Cu4Rh3 [I4/mmm, tetragonal] by r²SCAN -> formation enthalpy 0.05 eV atom⁻¹
La2Ba2Si3Ge [Cm, monoclinic] by HSE06 -> formation enthalpy -0.69 eV atom⁻¹
BiZnZr6Sb [P-6, hexagonal] by r²SCAN -> formation enthalpy -0.52 eV atom⁻¹
Mo2TaTi [Cmcm, orthorhombic] by rev-vdW-DF2 (remark: doubtful: it includes the strain energy of another functional's geometry) -> formation enthalpy -0.11 eV atom⁻¹
Fe3Pt4Ni4 [Immm] by SevenNet-0 (machine-learned potential) (remark: doubtful: it relaxed to a cell whose proportions differ from the given one's by over 8%) -> formation enthalpy -0.10 eV atom⁻¹
ordered K1.25Na0.75O [Imm2, orthorhombic] by HSE06 -> formation enthalpy -1.02 eV atom⁻¹
GaNaK2H6 [Fm-3m, cubic] by PBEsol+D3(BJ) -> formation enthalpy -0.22 eV atom⁻¹
FeNbScGe2 [C2/m, monoclinic] by PBEsol -> formation enthalpy -0.57 eV atom⁻¹
Ti2Ge [I4/mmm] by r²SCAN -> formation enthalpy -0.64 eV atom⁻¹
Rb2CoF6 [Fm-3m] by r²SCAN -> formation enthalpy -2.50 eV atom⁻¹
In3Au4Sb [Pmm2, orthorhombic] by PBEsol -> formation enthalpy -0.18 eV atom⁻¹
Pt4Y2Sr3 [C2/m, monoclinic] by PET-OMAD-S (machine-learned potential) -> formation enthalpy -0.76 eV atom⁻¹
AgLaCaTe3 [P21/m, monoclinic] by HSE06 (remark: doubtful: it includes the strain energy of another functional's geometry) -> formation enthalpy -1.43 eV atom⁻¹
LuY7C3N [R3m, rhombohedral] by r²SCAN -> formation enthalpy -0.68 eV atom⁻¹
Hg2CdTe3 [Cc, monoclinic] by r²SCAN -> formation enthalpy -0.32 eV atom⁻¹
ZrAg5 [C2/m] by MACE-MPA-0 (machine-learned potential) -> formation enthalpy 0.01 eV atom⁻¹